Computed values

Compound; Space group; Case; Theory; Remark; Computed band gap [eV]; measured
quartz (SiO2); P3221, trigonal; under biaxial strain of -2% in the (0001) plane; PBE0@PBE; -; 8.40; unstrained SiO2 (quartz, P3121): band gap = 9.0 eV (approximate)
ordered Sn0.25Ge0.75Se; Pm, monoclinic; under biaxial strain of +1.5% in the (001) plane; PBE0; -; 1.93; -
GeSi5C5Sn; P3m1, trigonal; (0001) biaxial strain, ε_∥ = +1%, ε_⊥ = 0; revTPSS; -; 0.00; -
Pb2F3Cl; R3m, rhombohedral; -; GW (G₀W₀@PBEsol); -; 5.64; -
diamond cubic Si; -; -; HSE06; -; 1.19; band gap = 1.12 eV (diamond structure)
cubic CsPbBr3; Pm-3m, cubic; at 2 GPa; HSE06; -; 1.98; -
HfZr2NbN4; Cmmm, orthorhombic; -; r²SCAN; -; 0.00; -
PbGeCS; P3m1, trigonal; under biaxial strain of -0.5% in the (0001) plane; PBE+D3; -; 0.00; -
4H-SiC; P63mc; started as P63mc; r²SCAN; -; 2.61; band gap = 3.26 eV (4H, below 5 K)
ordered Zr0.5Hf0.5O2; P-4m2, tetragonal; -; HSE06; -; 5.96; -
NbMoSe4; P-6m2, hexagonal; under biaxial strain of -3.6% in the (0001) plane; rev-vdW-DF2; -; 0.00; -
B2AsSb; P3m1, trigonal; under biaxial strain of -1.6% in the (0001) plane; PW91; -; 0.70; -
MoRu; P4/mmm, tetragonal; -; RPBE; -; 0.00; Mo0.5Ru0.5 (alloy): band gap = 0 eV (a metal, no gap)
Li2InSn; Fm-3m; on the lattice of Li2InPb; r²SCAN; -; 0.00; -
HfGeSiO6; P2; -; HSE06@PBE; -; 6.29; -
ZnSiPBi; R3m; at 1 GPa; PBEsol+D3(BJ); -; 0.00; -
LiAsO3; R3m, rhombohedral; -; PBE+D3(BJ); doubtful; 0.82; -
Ga3PAs2; P63mc, hexagonal; -; HSE06@PBE; -; 1.50; -
ordered Na0.5Li0.5S; P3m1, trigonal; (0001) biaxial strain, ε_∥ = +1.5%, ε_⊥ = 0; WC; -; 1.16; -
ordered CsAg2Cl2I0.5Br0.5; Pm, monoclinic; uniaxial strain ∥ [001]: -2.4%, transverse dimensions constant; PBE+D3(BJ); -; 2.32; -
Li3SnC2; Imm2; -; HSE06@PBE; -; 0.80; -
YScN2; C2/m; -; GGA-PBE; doubtful: so small a gap may close between the k-points; 0.08; -
CdHgBeTe3; P3m1, trigonal; under uniaxial strain of -1.5% in the [1-100] direction; TPSS; -; 0.50; -
LiSe2O2Cl; Imm2, orthorhombic; -; HSE06@PBE; -; 1.69; -